compound	symmetry	system	functional	r_min(Ni–P), charge state q = 0 [Å]	displacement of Ni from the lattice site in charge state 0 [Å]	r_min(Ni–P), charge state q = -1 [Å]	displacement of Ni from the lattice site in charge state -1 [Å]	r_min(Ni–P), charge state q = -2 [Å]	displacement of Ni from the lattice site in charge state -2 [Å]
InAlP2	P-4m2	Ni on Al's site	HSE06	2.30	0.02	2.34	0.14	2.33	0.01